| Crystal | Space group | System | Method | Remark | Result |
|---|---|---|---|---|---|
| IrNiSe₄ | C2/m | free-standing 2D crystal, 1L | r²SCAN+rVV10 | - | computed band gap 0.0 eV |
| Ca₅O₆Zn | C2/m | (010) surface, 10.0 Å thick film | DFT (r2SCAN) | - | computed smallest direct gap 2.404 eV |
| Bi₂F₈Fe | C2/m | (100) surface, 9.3 Å thick film | DFT-PBEsol | - | surface energy 0.8 J/m² |
| Ge₂Ti | P6₂22 | (11-20) surface, 10.6 Å thick film | DFT (LDA) | - | work function 4.0 eV |
| IrTi₄Zr | C2/m | (100) surface, 12.1 Å thick film | DFT (r2SCAN) | - | density of states within about 0.2 eV of the Fermi level 1.078 states/eV per atom |
| Ge₂S₃Se₅Sn₂ | P3m1 | Al_Sn center (next to 6 Se), 1 in every 6 substituted | DFT (r2SCAN) | doubtful: it includes the strain energy of another functional's geometry | substitution energy -0.8 eV |
| Ba2MgAu | - | (110) film, about 8 Å thick (on the ordered crystal's own axes), with Ag for the outermost Au | DFT-PBEsol | - | density of states within about 0.2 eV of the Fermi level 1.128 states/eV per atom |
| fcc Fe | Fm-3m | Zn substituting for Fe, 1 in 27 | DFT-PBEsol | doubtful | substitution energy 0.1 eV |